- WCo3 (space group I4/mmm): r2SCAN interband ε2 (3 eV) 39, interband ε2 (5 eV) 9.8
- Ni₄Sn₃Sb₉ (space group #8): r2SCAN states at the Fermi level per eV per atom of its element (Ni 3d) 0.38, states at the Fermi level per eV per atom of its element (Sn 5s) 0.036, states at the Fermi level per eV per atom of its element (Sn 5p) 0.24, states at the Fermi level per eV per atom of its element (Sb 5s) 0.062, states at the Fermi level per eV per atom of its element (Sb 5p) 0.20
- MgCu2-type YNi₂: r2SCAN interband ε2 (0.5 eV) 62, interband ε2 (0.75 eV) 77, interband ε2 (1 eV) 58, interband ε2 (1.25 eV) 34, interband ε2 (1.5 eV) 31, interband ε2 (2 eV) 27
- ScZnAl₂ (space group #40): r2SCAN quadrupole coupling size (Zn) 5.98 MHz, highest NQR line (Zn) 1.68 MHz
- YScSe2 (space group R-3m): r2SCAN resistivity times mean free path along worst axis 11.2 ×10⁻¹⁶ Ω m²
- Cs₂PCl₇ (space group #225): r2SCAN+rVV10 energy above hull 31 meV/atom, cohesive energy 2.84 eV/atom, density 3.20 g/cm³
- Ba₂ZnTaO₆ (space group #225): r2SCAN electrons per atom (filled shells, Ba 5p) 5.9, band centre from the Fermi level (filled shells, Ba 5p) -10.16 eV, electrons per atom (filled shells, Zn 3d) 9.9, band centre from the Fermi level (filled shells, Zn 3d) -4.65 eV, electrons per atom (filled shells, Ta 5d) 2.4, band centre from the Fermi level (filled shells, Ta 5d) -3.24 eV
- AlTe (space group #12): r2SCAN+rVV10 nearest neighbours (Al–Al) 2.55 Å, nearest neighbours (Al–Te) 2.68 Å
- PdPtZn (space group #8): r2SCAN absorption of a small sphere in water (400 to 700 nm) 19 μm²/μm³, absorption of a small sphere in water (700 to 1350 nm) 4.4 μm²/μm³
- BaMgZnBi2 (space group P3m1): HSE06 theoretical band gap 0.00 eV
- KCr₃Se₃ (space group #176): r2SCAN shifted to the HSE06 gap theoretical onset above band gap 0.00 eV, onset of direct absorption at 10 per μm 1.80 eV, direct absorption at 589 nm 15 per μm, efficiency of an ideal solar cell 0.5 μm thick by direct absorption 29.6 %
- Sc₄PdIn₁₂ (space group #229): r2SCAN reflectance (450 nm) 60 %, reflectance (550 nm) 63 %, reflectance (633 nm) 63 %, reflectance (650 nm) 64 %